First-principles data

transition-state theory on rev-vdW-DF2//r2SCAN+rVV10 run on a-SiO2 with a surface OH coverage of 4.1 per nm², reaction O-[C2H6ClSi]* + Ru(EtCp)2 → O-Ru(EtCp)* + [C2H6ClSi]EtCp (Ru(EtCp)2 = bis(ethylcyclopentadienyl)ruthenium) at a full inhibitor layer of dichlorodimethylsilane (bound by SiMe2Cl2 + H* → SiC2H6Cl* + HCl; 2.8 per nm²), less one molecule per cell,, lateral cell area 1.45 nm², under 10 Pa of gas (remark: not checked against measurements; from a constrained structure, not a true saddle; one patch of a glass that a learned potential made; the slab has a lower form; with estimated vibrations) finished: log10 of the net rate per site in s⁻¹ at 150 °C, ignoring competing reactions = -33.5, log10 of the net rate per site in s⁻¹ at 250 °C, ignoring competing reactions = -26.5, log10 of the net rate per site in s⁻¹ at 350 °C, ignoring competing reactions = -22.0
transition-state theory on rev-vdW-DF2//r2SCAN+rVV10 run on clean W(110) surface, reaction [C5H7O2]* + Ru(tmm)(CO)3 → [C5H7O2]Ru(tmm)(CO)2* + CO (Ru(tmm)(CO)3 = tricarbonyl(trimethylenemethane)ruthenium) at a full inhibitor layer of acetylacetone (enol) (bound by Hacac → C5H7O2* + ½ H2; 2.7 per nm²), lateral cell area 1.48 nm², under 10 Pa of gas (remark: not checked against measurements; a higher saddle may lie on the way; from a constrained structure, not a true saddle; the top may be a constrained point on the way into the layer; with estimated vibrations) finished: log10 of the net rate per site in s⁻¹ at 150 °C, ignoring competing reactions = -30.5, log10 of the net rate per site in s⁻¹ at 250 °C, ignoring competing reactions = -25.5, log10 of the net rate per site in s⁻¹ at 350 °C, ignoring competing reactions = -21.9
transition-state theory on r2SCAN+rVV10 run on a-Al2O3 with a surface OH coverage of 7.2 per nm², reaction Ru(tmm)(CO)3 → Ru(tmm)(CO)2* + CO (Ru(tmm)(CO)3 = tricarbonyl(trimethylenemethane)ruthenium) at a full inhibitor layer of acetylacetone (enol) (bound by Hacac + OH* → C5H7O2* + H2O; 3.6 per nm²), less one molecule per cell,, lateral cell area 1.11 nm², under 10 Pa of gas (remark: not checked against measurements; an unconfirmed saddle; one patch of a glass that a learned potential made; the slab has a lower form; with estimated vibrations) finished: log10 of the net rate per site in s⁻¹ at 150 °C, ignoring competing reactions = -21.2, log10 of the net rate per site in s⁻¹ at 250 °C, ignoring competing reactions = -17.2, log10 of the net rate per site in s⁻¹ at 350 °C, ignoring competing reactions = -14.5
transition-state theory on r2SCAN+rVV10 run on Cu2O(100) with 5.6×10¹⁴ cm⁻² bridging OH (copper native oxide model), reaction O-H* + HfCl4 → O-HfCl3* + HCl at a full inhibitor layer of acetic acid (bound by AcOH + OH* → C2H3O2* + H2O; 5.6 per nm²), less one molecule per cell,, lateral cell area 1.43 nm², under 10 Pa of gas (remark: not checked against measurements; an unconfirmed saddle; with estimated vibrations) finished: log10 of the net rate per site in s⁻¹ at 150 °C, ignoring competing reactions = -3.1, log10 of the net rate per site in s⁻¹ at 250 °C, ignoring competing reactions = 0.0, log10 of the net rate per site in s⁻¹ at 350 °C, ignoring competing reactions = 2.1
transition-state theory on rev-vdW-DF2//r2SCAN+rVV10 run on bare TiN(100), reaction Ru(dmbd)(CO)3 → Ru(CO)3* + dmbd* (Ru(dmbd)(CO)3 = tricarbonyl(2,3-dimethylbutadiene)ruthenium) at a full inhibitor layer of butanal (bound by butanal → C4H7O* + ½ H2; 5.6 per nm²), 1.78 nm² cell, gas at 10 Pa (remark: not checked against measurements; from a constrained structure, not a true saddle; the final products' energy is unknown; the inhibitors move aside, over an unknown barrier; with estimated vibrations) finished: log10 of the net rate per site in s⁻¹ at 150 °C, ignoring competing reactions = -65.4, log10 of the net rate per site in s⁻¹ at 250 °C, ignoring competing reactions = -53.5, log10 of the net rate per site in s⁻¹ at 350 °C, ignoring competing reactions = -45.5
transition-state theory on optB88-vdW//r2SCAN+rVV10 run on NH2/NH-terminated amorphous Si3N4 (4.3 NH2/nm², 4.3 NH/nm²), reaction N-H* + Ru(EtCp)2 → N-Ru(EtCp)* + EtCpH (Ru(EtCp)2 = bis(ethylcyclopentadienyl)ruthenium) at a full inhibitor layer of butylamine (bound by BuNH2 → C4H11N*; 1.7 per nm²), less one molecule per cell,, lateral cell area 1.16 nm², under 10 Pa of gas (remark: not checked against measurements; an unconfirmed saddle; its edge-sharing tetrahedra may be unusually reactive; one patch of a glass that a learned potential made; the separated products may be too high; the slab has a lower form; with estimated vibrations) finished: log10 of the net rate per site in s⁻¹ at 150 °C, ignoring competing reactions = -16.8, log10 of the net rate per site in s⁻¹ at 250 °C, ignoring competing reactions = -13.5, log10 of the net rate per site in s⁻¹ at 350 °C, ignoring competing reactions = -11.6
transition-state theory on optB88-vdW//r2SCAN+rVV10 run on clean Cu(111) surface, reaction HfCl4 → HfCl3* + Cl* at a full inhibitor layer of acetylacetone (enol) (bound by Hacac → C5H7O2* + ½ H2; 2.7 per nm²), lateral cell area 1.48 nm², under 10 Pa of gas (remark: not checked against measurements; the inhibitors move aside, over an unknown barrier; with estimated vibrations) finished: log10 of the net rate per site in s⁻¹ at 150 °C, ignoring competing reactions = 4.2, log10 of the net rate per site in s⁻¹ at 250 °C, ignoring competing reactions = 4.1, log10 of the net rate per site in s⁻¹ at 350 °C, ignoring competing reactions = 4.0
transition-state theory on r2SCAN+rVV10 run on clean Ru(0001) surface, reaction MoO2Cl2 → MoOCl2* + O* at a full inhibitor layer of 3-hexyne (bound by hexyne → C6H9* + ½ H2; 3.2 per nm²), less one molecule per cell,, lateral cell area 1.57 nm², under 10 Pa of gas (remark: not checked against measurements; from a constrained structure, not a true saddle; the product can fall back, so it assumes a further step that takes 1 s; with estimated vibrations) finished: log10 of the net rate per site in s⁻¹ at 250 °C, ignoring competing reactions = 0.7, log10 of the net rate per site in s⁻¹ at 400 °C, ignoring competing reactions = -2.5, log10 of the net rate per site in s⁻¹ at 550 °C, ignoring competing reactions = -4.5
transition-state theory on rev-vdW-DF2//r2SCAN+rVV10 run on amorphous HfO2 with 6.7 OH per nm², reaction [C5H7O2]* + Ru(tmm)(CO)3 → [C5H7O2]Ru(tmm)(CO)2* + CO (Ru(tmm)(CO)3 = tricarbonyl(trimethylenemethane)ruthenium) at a full inhibitor layer of acetylacetone (enol) (bound by Hacac + OH* → C5H7O2* + H2O; 3.3 per nm²), less one molecule per cell,, 1.19 nm² cell, gas at 10 Pa (remark: not checked against measurements; an unconfirmed saddle; one patch of a glass that a learned potential made; with estimated vibrations) finished: log10 of the net rate per site in s⁻¹ at 150 °C, ignoring competing reactions = -23.6, log10 of the net rate per site in s⁻¹ at 250 °C, ignoring competing reactions = -19.2, log10 of the net rate per site in s⁻¹ at 350 °C, ignoring competing reactions = -16.2